First-principles data

| Crystal | Symmetry | System | Functional | Electronic density of states near the Fermi level (within about 0.4 eV) [states/eV per atom] |
|---|---|---|---|---|
| Co6Al5CdSi3 | C2/m | close pair | OFR2 | 0.629 |